With WC, we obtain for Y2ZnAl (P4/mmm) a density of states within about 0.2 eV of the Fermi level of 0.622 states/eV per atom and a mean Fermi velocity of 3.381 10⁵ m/s.
With HSE12, we obtain for the LuH2O2Cl(010) surface (P2_1/m, no. 11) (6.9 Å film) a calculated smallest direct gap of 6.390 eV.
When BeO (P63mc) is measured, the refractive index is 1.719 (hexagonal, 293 K). With DD-RSH-CAM, we obtain for wurtzite BeO an onset of strong absorption (10 per μm) of 11.84 eV, a reflectance at 589 nm of 5.122 %, a refractive index at 589 nm of 1.585, an extinction coefficient at 589 nm of 0.000, a refractive index at 193 nm of 1.648 and an extinction coefficient at 193 nm of 0.000.
With r²SCAN, we obtain for Rb2SnBr2Cl4 (I4/mmm, no. 139) a highest zone-centre vibration of the computed cell of 297.7 cm⁻¹ and an energy of mixing from Rb2SnBr6 and Rb2SnCl6 in the Fm-3m structure of 4.329 meV/atom.
With r²SCAN, we obtain for the (11-20) surface of LaAuAsH (P3m1) (13.0 Å film) a calculated band gap of 0.2 eV.
With GGA-PBEsol, we obtain for a neutral vacancy on the Y sublattice in YZnGa2 (P4/mmm, no. 123) (32-atom cell, from the pure elements) a formation energy of 3.3 eV.
Calculations on the WCo5Al4(110) surface (P4/mmm, no. 123) (5.9 Å film) with r²SCAN yield a surface energy of 2.7 J/m².
Calculations on Fe2Co3Pt5 (P4/mmm, no. 123) with GGA-PBEsol yield an elastic constant C13 of 180.2 GPa, an elastic constant C33 of 349.3 GPa, an elastic constant C44 of 141.7 GPa, a largest spin moment on one atom of 2.898 μB, a Poisson's ratio (Hill average) of 0.291 and a longitudinal speed of sound in a polycrystal of 5.011 km/s.
With GGA-PBEsol, we obtain for Lu incorporated on the Ti sublattice (11-fold site) in Ti2Sn (P6_3/mmc, no. 194) (4.17% Lu) (remark: doubtful: the average over energy may be far from the value at the Fermi level itself, and can even change the other way) a density of states within about 0.4 eV of the Fermi level of 0.943 states/eV per atom.
Calculations on the HfPtPdCu(100) surface (I-4m2, no. 119) (9.9 Å film) with r²SCAN yield a calculated band gap of 0.0 eV.
Calculations on a neutral vacancy on the Sb sublattice (next to 6 In and 2 Sb) in In6AsSb5 (Amm2, no. 38) (24-atom cell) with HSE yield a density of states within about 0.4 eV of the Fermi level of 0.325 states/eV per atom.
With HSE, we obtain for Ga substituting for Cd in chalcopyrite CdSnP2 (I-42d) (1 in 8) a substitution energy of 0.6 eV.
Calculations on Sb incorporated on the S sublattice (next to 3 Ta) in HfTaS2Te2 (P3m1, no. 156) (1 in 8) with r2SCAN+D3(BJ) yield a density of states within about 0.4 eV of the Fermi level of 0.398 states/eV per atom.
Calculations on the HfZr5N5(100) surface (C2/m, no. 12) (4.8 Å film) with PET-OMat-S (machine-learned potential) yield a surface energy of 2.7 J/m².
With GGA-PBEsol, we obtain for Hf incorporated on the Ti sublattice (14-fold site) in Ti2Fe4AlGa (Pmma, no. 51) (25% Hf) (remark: doubtful: it relaxed to a cell whose proportions differ from the given one's by over 8%) a density of states within about 0.4 eV of the Fermi level of 1.107 states/eV per atom, a spin polarisation near the Fermi level of -28.54 %, a net spin moment of the cell of 1.944 μB and a largest spin moment on one atom of 0.448 μB.
With r²SCAN, we obtain for SrCaAu2Zn2 (P-3m1, no. 164) a formation energy of -0.6 eV per atom.
Calculations on the (10-11) surface of Nb3N2 (R-3c) (8.7 Å film) with mBEEF yield a work function of 3.3 eV.
Calculations on the In3PAs2(100) surface (Imm2, no. 44) (6.4 Å film) with HSE yield an electron affinity of 4.3 eV.
Calculations on neutral Cu at an interstitial site in RuBr3 (P6_3/mcm, no. 193) (24-atom cell, Ru-rich) with optB86b-vdW (remark: doubtful: it includes the strain energy of another functional's geometry) yield a formation energy of 0.3 eV.
With HSEsol, we obtain for a 2D form of MnTa2F12 an electron affinity of 3.7 eV.
With optB88-vdW, we obtain for CuPt2NiAl4 (Pmmm, no. 47) a formation energy of -0.7 eV per atom.
Calculations on a neutral vacancy on the Zr sublattice in ZrTi2VN4 (F222, no. 22) (32-atom cell) with r²SCAN yield a density of states within about 0.4 eV of the Fermi level of 0.314 states/eV per atom, a net spin moment of the cell of 0.001 μB and a largest spin moment on one atom of 1.663 μB.
Calculations on Sr2CuNi3P4 (P-4m2, no. 115) with GGA-PBEsol yield a density of states within about 0.4 eV of the Fermi level of 0.457 states/eV per atom.
Calculations on In2Ga2AlSb5 (I-4m2, no. 119) with HSE12s yield an electron effective mass of 0.05 electron masses.
With r²SCAN, we obtain for Fe substituting for Pd in TiPd2 (I4/mmm) (1 in 18) a substitution energy of 1.2 eV.
With HSE, we obtain for neutral N at an interstitial site in Mg3Y3PdCuGa (P3, no. 143) (27-atom cell, from the pure elements) (remark: doubtful: it includes the strain energy of another functional's geometry) a formation energy of -1.8 eV.
Calculations on spinel MnGa2O4 with HSE (remark: not the ground state) yield a volume of 11 Å³ per atom.
With HSE, we obtain for Ru2IrO6 (P-3m1, no. 164) a density of states within about 0.2 eV of the Fermi level of 0.233 states/eV per atom.
In the lab, BaCrO4 (Pnma) shows a band gap of 2.6 eV. Calculations on BaCrO4 (Cmcm, no. 63) with HSE yield a calculated band gap of 4.2 eV.
With GGA-PBEsol, we obtain for Fe incorporated on the Cr sublattice in V3Cr2 (I4/mmm, no. 139) (1 in 10) a substitution energy of -0.8 eV.
Calculations on SnGe8C (R3m, no. 160) with GGA-PBEsol yield a formation energy of 0.3 eV per atom.
Calculations on Pb substituting for Bi in LuBi2O4At (P4/mmm) (1 in 8) with r2SCAN+rVV10 (remark: doubtful) yield a net spin moment of the cell of 0.324 μB and a largest spin moment on one atom of 0.082 μB.